Calculated properties

Q: What does LDA give for InGaAsSb (space group No. 25) (remark: doubtful: it includes the strain energy of another functional's geometry)?
A: The enthalpy of mixing ΔH_mix from the P-4m2 end members Ga2AsSb and In2AsSb is 15.01 meV/atom.